- Fe$_{7}$Pt (space group Pmmm): DFT (PBEsol) (remark: without LO-TO splitting) top zone-centre optical mode 310 1/cm
- Zr$_{2}$CoAs$_{2}$ (space group P6$_{3}$/mmc): HSE06 hybrid DFT (remark: doubtful) spin polarization near the Fermi level -21.94 %
- LaCuO$_{3}$ (space group Ama2): DFT (PBEsol) incompressibility 125 GPa
- RhMn (space group Pm$\bar{3}$m): rSCAN N(E) within ~0.2 eV of E$_{F}$ 0.845 states/eV per atom, avg. Fermi velocity v$_{F}$ 3.994 10⁵ m/s, spin polarization near the Fermi level 67.43 %, maximum spin magnetic moment on a single atom 3.718 μ_B [measured: RhMn (tetragonal CuAu (L1_0) type, P4/mmm): ordered moment 2.3 μB (for Mn, 77 K, neutron diffraction)]